First-principles data

Task: estimate the DFT (LDA) result for Pca2_1 ZrO2:(Al,Ti) with 12.5% Al and 6.25% Ti on the cation sublattice and 3.12% charge-compensating V_O on the O sublattice (zero external stress, one Zr26Al4Ti2O62 SQS supercell, one domain, index 1 for the long axis and 3 for the polar axis, pointing along P relative to fluorite) (remark: not checked against measurements).
Answer: piezoelectric constant d33,f of a clamped film (along c) -6.43 pm/V

Task: estimate the DFT (r2SCAN) result for Ca-Hf co-doped wurtzite GaN with 16.7% Ca and 16.7% Hf on the cation sites ((0001) thin film under 0% biaxial strain, one quasirandom Ga32Ca8Hf8N48 supercell, monodomain state) (remark: the same calculation in r2SCAN+rVV10 missed its lab check).
Answer: piezoelectric constant d33,f of a clamped film (along its normal) 5.86 pm/V

Q: What does DFT-PBEsol give for Mg-Ta co-doped wurtzite AlN with 25% Mg and 12.5% Ta on the cation sites ((0001) thin film under +1% biaxial strain, one quasirandom Al30Mg12Ta6N48 supercell, monodomain state) (remark: the same calculation in r2SCAN+rVV10 missed its lab check)?
A: The piezoelectric constant d33,f of a clamped film (along its normal) is 14.05 pm/V.

Q: What does r²SCAN+rVV10 give for Gd-doped wurtzite AlN with Gd on 8.33% of cation sites ((0001) thin film under +2% biaxial strain, one quasirandom Al44Gd4N48 supercell, monodomain state) (remark: this method missed its lab check)?
A: The piezoelectric constant d33,f of a clamped film (along its normal) is 6.99 pm/V.

Q: What does DFT (LDA) give for w-AlN with 6.25% Zr and 2.08% compensating vacancies on the cation sublattice ((0001) thin film under +1% biaxial strain, one quasirandom Al44Zr3N48 supercell, monodomain state) (remark: the same calculation in r2SCAN+rVV10 missed its lab check)?
A: The piezoelectric constant d33,f of a clamped film (along its normal) is 8.82 pm/V.

Task: estimate the DFT (LDA) result for Sc-doped wurtzite GaN with Sc on 16.7% of cation sites ((0001) thin film under 0% biaxial strain, one quasirandom Ga40Sc8N48 supercell, monodomain state) (remark: the same calculation in r2SCAN+rVV10 missed its lab check).
Answer: piezoelectric constant d33,f of a clamped film (along its normal) 3.98 pm/V

Task: estimate the DFT (r2SCAN) result for the polar Pca2₁ phase of Hf0.5Zr0.5O2 with 3.12 cat.% Zn and compensating vacancies on 1.56% of O sites ((111) thin film under 0% epitaxial strain, equal biaxial, one Zr16Hf15ZnO63 SQS supercell, single-domain, Cartesian 1 along the longest lattice vector of the polar cell, 3 along +P with fluorite as the zero of polarization) (remark: not checked against measurements).
Answer: piezoelectric constant d33,f of a clamped film (along its normal) -2.26 pm/V

Q: What does r²SCAN+rVV10 give for La-doped wurtzite GaN with La on 16.7% of cation sites ((0001) thin film under -3% biaxial strain, one quasirandom Ga40La8N48 supercell, monodomain state) (remark: this method missed its lab check)?
A: The piezoelectric constant d33,f of a clamped film (along its normal) is 1.51 pm/V.

Q: What does DFT (LDA) give for w-Al0.75Sc0.25N with 6.25% Zr and 2.08% compensating vacancies on the cation sublattice ((0001) thin film under 0% biaxial strain, one quasirandom Al32Sc12Zr3N48 supercell, monodomain state) (remark: the same calculation in r2SCAN+rVV10 missed its lab check)?
A: The piezoelectric constant d33,f of a clamped film (along its normal) is 14.99 pm/V.

Task: estimate the DFT (LDA) result for the polar Pca2₁ phase of ZrO2 with 6.25 cat.% Er and compensating vacancies on 1.56% of O sites ((111) thin film under +2% epitaxial strain, equal biaxial, one Zr30Er2O63 SQS supercell, single-domain, Cartesian 1 along the longest lattice vector of the polar cell, 3 along +P with fluorite as the zero of polarization) (remark: not checked against measurements).
Answer: piezoelectric constant d33,f of a clamped film (along its normal) 2.05 pm/V

Task: estimate the DFT-PBEsol result for Zn-Hf co-doped wurtzite GaN with 8.33% Zn and 8.33% Hf on the cation sites ((0001) thin film under -2% biaxial strain, one quasirandom Ga40Zn4Hf4N48 supercell, monodomain state) (remark: the same calculation in r2SCAN+rVV10 missed its lab check).
Answer: piezoelectric constant d33,f of a clamped film (along its normal) 2.07 pm/V

Q: What does DFT-PBEsol give for Ca-doped wurtzite ZnO with Ca on 8.33% of cation sites ((0001) thin film under -2% biaxial strain, one quasirandom Zn44Ca4O48 supercell, monodomain state) (remark: the same calculation in r2SCAN+rVV10 missed its lab check)?
A: The piezoelectric constant d33,f of a clamped film (along its normal) is 4.71 pm/V.

Q: What does r²SCAN+rVV10 give for In-doped wurtzite GaN with In on 16.7% of cation sites ((0001) thin film under +1% biaxial strain, one quasirandom Ga40In8N48 supercell, monodomain state) (remark: this method missed its lab check)?
A: The piezoelectric constant d33,f of a clamped film (along its normal) is 2.98 pm/V.

Q: What does DFT-PBEsol give for Hf0.5Zr0.5O2:Ce (Pca2₁, Ce on 6.25% of cation sites) ((111) thin film under -2% epitaxial strain, equal biaxial, one Hf15Zr15Ce2O64 SQS supercell, single-domain, Cartesian 1 along the longest lattice vector of the polar cell, 3 along +P with fluorite as the zero of polarization) (remark: not checked against measurements)?
A: The piezoelectric constant d33,f of a clamped film (along its normal) is -3.77 pm/V.

Task: estimate the DFT-PBEsol result for wurtzite Al0.67Sc0.33N with 8.33% Be on the cation sublattice and 8.33% O on the anion sublattice (cell and ions relaxed to zero stress, one Al28Sc16Be4N44O4 SQS cell, single ferroelectric domain) (remark: the same calculation in r2SCAN+rVV10 missed its lab check; functionals disagree widely).
Answer: piezoelectric constant d33,f of a clamped film (along c) 16.86 pm/V

Q: What does DFT-PBEsol give for Er-doped wurtzite GaN with Er on 50% of cation sites (cell and ions relaxed to zero stress, one Ga24Er24N48 SQS cell, single ferroelectric domain) (remark: the same calculation in r2SCAN+rVV10 missed its lab check)?
A: The piezoelectric constant d33,f of a clamped film (along c) is 15.38 pm/V.

Q: What does DFT (r2SCAN) give for the polar Pca2₁ phase of ZrO2 with 3.12 cat.% Mg and compensating vacancies on 1.56% of O sites ((001) thin film under 0% epitaxial strain, equal biaxial, one Zr31MgO63 SQS supercell, single-domain, Cartesian 1 along the longest lattice vector of the polar cell, 3 along +P with fluorite as the zero of polarization) (remark: not checked against measurements)?
A: The piezoelectric constant d33,f of a clamped film (along its normal) is -3.50 pm/V.

Q: What does DFT (LDA) give for Zn-Zr co-doped wurtzite GaN with 8.33% Zn and 8.33% Zr on the cation sites ((0001) thin film under 0% biaxial strain, one quasirandom Ga40Zn4Zr4N48 supercell, monodomain state) (remark: the same calculation in r2SCAN+rVV10 missed its lab check)?
A: The piezoelectric constant d33,f of a clamped film (along its normal) is 3.76 pm/V.

Q: What does r²SCAN+rVV10 give for the polar Pca2₁ phase of ZrO2 with 6.25 cat.% Y and compensating vacancies on 1.56% of O sites ((111) thin film under +2% epitaxial strain, equal biaxial, one Zr30Y2O63 SQS supercell, single-domain, Cartesian 1 along the longest lattice vector of the polar cell, 3 along +P with fluorite as the zero of polarization) (remark: not checked against measurements)?
A: The piezoelectric constant d33,f of a clamped film (along its normal) is 0.95 pm/V.

Task: estimate the DFT-PBEsol result for the polar Pca2₁ phase of ZrO2 with 6.25 cat.% Sc and compensating vacancies on 1.56% of O sites ((001) thin film under -1% epitaxial strain, equal biaxial, one Zr30Sc2O63 SQS supercell, single-domain, Cartesian 1 along the longest lattice vector of the polar cell, 3 along +P with fluorite as the zero of polarization) (remark: not checked against measurements).
Answer: piezoelectric constant d33,f of a clamped film (along its normal) -2.71 pm/V

Q: What does r²SCAN+rVV10 give for Zn-Zr co-doped wurtzite AlN with 8.33% Zn and 8.33% Zr on the cation sites ((0001) thin film under 0% biaxial strain, one quasirandom Al40Zn4Zr4N48 supercell, monodomain state) (remark: this method missed its lab check)?
A: The piezoelectric constant d33,f of a clamped film (along its normal) is 5.46 pm/V.

Q: What does DFT (r2SCAN) give for polar orthorhombic (Pca21) ZrO2 with Ga on 12.5% of the cation sites and compensating vacancies on 3.12% of the O sites ((111) film at +2% biaxial strain, one quasi-random Zr28Ga4O62 cell, single domain, axis 1 the long one and 3 along the polarization as counted from fluorite) (remark: not checked against measurements; the polar phase is strongly distorted)?
A: The piezoelectric constant d33,f of a clamped film (along its normal) is 1.16 pm/V.

Task: estimate the DFT (LDA) result for Ga-doped wurtzite Al0.67Sc0.33N with Ga on 16.7% of cation sites ((0001) thin film under -2% biaxial strain, one quasirandom Al24Sc16Ga8N48 supercell, monodomain state) (remark: the same calculation in r2SCAN+rVV10 missed its lab check).
Answer: piezoelectric constant d33,f of a clamped film (along its normal) 6.94 pm/V

Q: What does DFT-PBEsol give for B-doped wurtzite Al0.67Sc0.33N with B on 16.7% of cation sites ((0001) thin film under -3% biaxial strain, one quasirandom Al24Sc16B8N48 supercell, monodomain state) (remark: the same calculation in r2SCAN+rVV10 missed its lab check)?
A: The piezoelectric constant d33,f of a clamped film (along its normal) is 6.05 pm/V.

Q: What does DFT (LDA) give for the polar Pca2₁ phase of Hf0.5Zr0.5O2 with 6.25 cat.% Al and compensating vacancies on 1.56% of O sites ((111) thin film under +1% epitaxial strain, equal biaxial, one Hf15Zr15Al2O63 SQS supercell, single-domain, Cartesian 1 along the longest lattice vector of the polar cell, 3 along +P with fluorite as the zero of polarization) (remark: not checked against measurements)?
A: The piezoelectric constant d33,f of a clamped film (along its normal) is -0.82 pm/V.

Task: estimate the DFT (LDA) result for Y-doped wurtzite Al0.67Sc0.33N with Y on 16.7% of cation sites ((0001) thin film under +3% biaxial strain, one quasirandom Al24Sc16Y8N48 supercell, monodomain state) (remark: the same calculation in r2SCAN+rVV10 missed its lab check).
Answer: piezoelectric constant d33,f of a clamped film (along its normal) 33.10 pm/V

Q: What does DFT (LDA) give for La-doped wurtzite AlN with La on 33.3% of cation sites ((0001) thin film under -3% biaxial strain, one quasirandom Al32La16N48 supercell, monodomain state) (remark: the same calculation in r2SCAN+rVV10 missed its lab check; functionals disagree widely)?
A: The piezoelectric constant d33,f of a clamped film (along its normal) is 2.65 pm/V.

Task: estimate the DFT (r2SCAN) result for Ca-Zr co-doped wurtzite AlN with 16.7% Ca and 16.7% Zr on the cation sites ((0001) thin film under +1% biaxial strain, one quasirandom Al32Ca8Zr8N48 supercell, monodomain state) (remark: the same calculation in r2SCAN+rVV10 missed its lab check).
Answer: piezoelectric constant d33,f of a clamped film (along its normal) 9.24 pm/V

Task: estimate the DFT-PBEsol result for wurtzite Al0.75Sc0.25N with Ga on 16.7% of the cation sites ((0001) film at +2% biaxial strain, one quasi-random Al28Sc12Ga8N48 cell, single domain) (remark: the same calculation in r2SCAN+rVV10 missed its lab check).
Answer: piezoelectric constant d33,f of a clamped film (along its normal) 14.30 pm/V

Task: estimate the r²SCAN+rVV10 result for Zn-Si co-doped wurtzite AlN with 16.7% Zn and 16.7% Si on the cation sites ((0001) thin film under +2% biaxial strain, one quasirandom Al32Zn8Si8N48 supercell, monodomain state) (remark: this method missed its lab check).
Answer: piezoelectric constant d33,f of a clamped film (along its normal) 4.60 pm/V

Task: estimate the DFT (r2SCAN) result for Zn-Ti co-doped wurtzite GaN with 16.7% Zn and 16.7% Ti on the cation sites ((0001) thin film under 0% biaxial strain, one quasirandom Ga32Zn8Ti8N48 supercell, monodomain state) (remark: the same calculation in r2SCAN+rVV10 missed its lab check).
Answer: piezoelectric constant d33,f of a clamped film (along its normal) 2.80 pm/V

Q: What does DFT (r2SCAN) give for B-doped wurtzite AlN with B on 8.33% of cation sites ((0001) thin film under +2% biaxial strain, one quasirandom Al44B4N48 supercell, monodomain state) (remark: the same calculation in r2SCAN+rVV10 missed its lab check)?
A: The piezoelectric constant d33,f of a clamped film (along its normal) is 5.38 pm/V.